Calculations on HfTi3O8 [P21] with r2SCAN meta-GGA yield a bulk modulus of 209 GPa. Calculations on KFeMo2O8 [P-3m1, #164] with r2SCAN+U yield a bulk modulus of 41 GPa. With r2SCAN meta-GGA, we obtain for MnFe2Hg [P4/nmm, #129] a bulk modulus of 93 GPa. Calculations on Mg17Zn12 [I-43m, #217] with r2SCAN meta-GGA yield a bulk modulus of 54 GPa. Calculations on Ba2Ti5O7N2 [Fmm2, #42] with r2SCAN meta-GGA yield a bulk modulus of 158 GPa. Calculations on Cu3Pa7O19 [P63/m, #176] with r2SCAN meta-GGA yield a bulk modulus of 143 GPa. Calculations on LiCuO2 [P-4m2, #115] with r2SCAN+U+rVV10 yield a bulk modulus of 82 GPa. With r2SCAN meta-GGA, we obtain for SrGa4O7 [C2/c, #15] a bulk modulus of 102 GPa.